crystal & symmetry & case & functional & remark & highest zone-center phonon [cm⁻¹] \\
\hline
V-W compound V$_3$W$_5$ & Im$\bar{3}$m, no. 229 & -0.75% biaxial strain in the (110) plane & PET-OMat-S (machine-learned potential) & without LO-TO splitting & 299 \\
tantalum digermanide & P6$_2$22, no. 180 & at 10 GPa & DFT-HSE06 & without LO-TO splitting & 278 \\
MgGeBi$_2$ & I$\bar{4}$2d, no. 122 & - & vdW-DF & without LO-TO splitting & 226 \\
Ti-Ru-Ir-Al compound Ti$_2$Ru$_3$IrAl$_2$ & P4/mmm, no. 123 & - & DFT-PBEsol & without LO-TO splitting & 415 \\
Sr-Mg-Cu compound Sr$_2$MgCu & P4mm, no. 99 & - & DFT-PBEsol & without LO-TO splitting & 221 \\
ordered In$_{0.5}$Ga$_{0.5}$As$_{0.25}$Sb$_{0.75}$ & Pmm2, no. 25 & - & DFT-r2SCAN & without LO-TO splitting & 224 \\
Ta4NiCo & I422 & +1.5% uniaxial strain along [001] & DFT-HSE06 & without LO-TO splitting & 323 \\
ordered In$_{0.25}$Ga$_{0.75}$P & P3m1, no. 156 & -1.2% biaxial strain in the (10-10) plane & DFT-PBEsol & without LO-TO splitting & 387 \\
cesium potassium cadmium oxide (CsKCdO$_2$) & C2/m, no. 12 & - & MACE-MPA-0 (machine-learned potential) & without LO-TO splitting & 444 \\
2H-tantalum diselenide & - & +3.38% shear strain between [1-100] and [0001] & rev-vdW-DF2 & without LO-TO splitting & 259 \\
SiH$_3$I & Pmn2$_1$, no. 31 & at 4.5 GPa & r2SCAN+D3(BJ) & without LO-TO splitting & 2307 \\
La$_6$AsP$_3$Se$_2$ & C2, no. 5 & +2.4% biaxial strain in the (100) plane & DFT-r2SCAN & without LO-TO splitting & 250 \\
Sr-Pd-Cu compound Sr$_2$PdCu & R3m, no. 160 & - & DFT-r2SCAN & without LO-TO splitting & 192 \\
Hf-V-Pt compound Hf$_2$V$_3$Pt & R$\bar{3}$m, no. 166 & -0.75% uniaxial strain along [0001] & DFT-HSE06 & without LO-TO splitting & 327 \\
Ti-Au-Al compound TiAuAl$_2$ & P4/mmm, no. 123 & - & MACE-MPA-0 (machine-learned potential) & without LO-TO splitting & 286 \\
BiCa$_4$Te$_2$Br & I4/mmm, no. 139 & at 1.5 GPa & DFT-HSE06 & without LO-TO splitting & 191 \\